Task: estimate the PBE0-D3(BJ)//ωB97X-D3(BJ) result for the gas-phase electron-impact dissociative ionization e + SeO2F2 → SeOF2⁺ + O + 2e (remark: not checked against measurements).
Answer: thermochemical threshold energy at 0 K 13.84 eV

Task: estimate the ωB97M-V//ωB97X-D3(BJ) result for the gas-phase dissociative electron attachment e⁻ + SiCl3I → SiCl3⁻ + I (remark: not checked against measurements).
Answer: thermochemical threshold energy at 0 K 0.05 eV

Task: estimate the r²SCAN-D4//ωB97X-D3(BJ) result for the gas-phase ion-pair formation e⁻ + SeMe(NCO) → Se(NCO)⁻ + CH3⁺ + e⁻ (remark: not checked against measurements).
Answer: thermochemical threshold energy at 0 K 10.11 eV

Q: What does B2GP-PLYP-D3(BJ)//ωB97X-D3(BJ) give for the gas-phase dissociative ionization e⁻ + Ga(CH2SiMe3)Cl2 → GaCl2⁺ + CH2SiMe3 + 2 e⁻ (remark: not checked against measurements)?
A: The thermochemical threshold energy at 0 K is 11.43 eV.